Simulation summary

Crystal  System  Method  Remark  Standard Gibbs energy change (ΔG°, 25 °C) [kJ mol⁻¹]
aqueous conversion of [BaF(H2O)7]⁺ (square antiprismatic, singlet) to [BaF(H2O)6]⁺ (pentagonal bipyramidal, singlet)  any H2O consumed or released counted as liquid water  ωB97M-V/SMD//B3LYP-D4 with 12 explicit outer waters and a learned potential's vibrations  not checked against measurements; unsure by about 10 kJ/mol  18.0
aqueous conversion of [Cr(C6H6O7)(H2O)4]⁺ (octahedral, quartet, ligand bound by 1 alcohol O and 1 carboxyl O, protonated at carboxyl O ×2) to [Cr(C6H6O7)(H2O)3]⁺ (octahedral, quartet, ligand bound by 1 alcohol OH and 2 carboxyl O, protonated at carboxyl O and coordinated alcohol O)  balanced by liquid water; ligand, in any protonation state: citrate  ωB97M-V/SMD//B3LYP-D4 with no outer waters  not checked against measurements  -10.9
the aqueous conversion of [TiCl4(OH)(H2O)]²⁻ (octahedral, doublet) to [TiCl4(OH)]²⁻ (trigonal bipyramidal, doublet)  balanced by liquid water  PBE0-D3(BJ)/SMD//B3LYP-D4 with no outer waters  not checked against measurements  -0.2
aqueous conversion of [RuO2(C4H4O6)(H2O)] (trigonal bipyramidal, triplet, ligand bound by 1 alcohol O and 1 carboxyl O, protonated at alcohol O and carboxyl O) to [RuO(C4H5O6)(OH)3] (square pyramidal, singlet, ligand bound by 1 alcohol O, protonated at alcohol O and carboxyl O ×2)  balanced by liquid water; ligand, in any protonation state: L-tartrate  ωB97M-V/SMD//B3LYP-D4 with no outer waters  not checked against measurements  12.9
aqueous conversion of [TiO(C2H3NO2)(OH)2]²⁻ (distorted square pyramidal, singlet, ligand bound by 1 O on N and 1 carbonyl O) to [Ti(C2H3NO2)(OH)4]²⁻ (octahedral, singlet, ligand bound by 1 O on N and 1 carbonyl O)  balanced by liquid water; ligand, in any protonation state: acetohydroxamate  LC-ωPBE-D3(BJ)/SMD//B3LYP-D4 with no outer waters  not checked against measurements  21.2
aqueous conversion of [Ag(NO3)(OH)(H2O)]⁻ (T-shaped, singlet, ligand bound by 1 O) to [Ag(NO3)(OH)]⁻ (linear, singlet, ligand bound by 1 O)  balanced by liquid water; ligand, in any protonation state: nitrate  ωB97M-V/SMD//B3LYP-D4 with 12 explicit outer waters and a learned potential's vibrations  not checked against measurements; unsure by about 10 kJ/mol  3.0
aqueous conversion of [La(H3SiO4)2(H2O)6]⁺ (square antiprismatic, singlet, ligand bound by 2 O, protonated at O ×6) to [La(H3SiO4)2(H2O)5]⁺ (capped octahedral, singlet, ligand bound by 2 O, protonated at O ×6)  balanced by liquid water; ligand, in any protonation state: silicate  PBE0-D3(BJ)/SMD//B3LYP-D4 with no outer waters  not checked against measurements  3.3
aqueous conversion of [MoO3(C7H4O3)(H2O)]²⁻ (distorted octahedral, singlet, ligand bound by 1 carboxyl O and 1 phenolic O) to [MoO3(C7H4O3)]²⁻ (trigonal bipyramidal, singlet, ligand bound by 1 carboxyl O and 1 phenolic O)  balanced by liquid water; ligand, in any protonation state: salicylate  r2SCAN-D4/SMD//B3LYP-D4 with no outer waters  not checked against measurements  -7.4